{"formula": "(11-20)-oriented h-tungsten trioxide surface", "sg": "P6/mmm", "case": "5.0 Å thick film", "xc": "DFT-PBE", "E_vac − E_F [eV]": 5.85, "observed": "WO3 (P21/c): work function 6.8 eV (photoemission spectroscopy)"}